First-principles data

r²SCAN+rVV10 run on Cu2Sr3Sb4 (C2/m) finished: reflectance (λ = 450 nm) = 45 %, reflectance (λ = 550 nm) = 44 %, reflectance (λ = 633 nm) = 48 %, reflectance (λ = 650 nm) = 47 %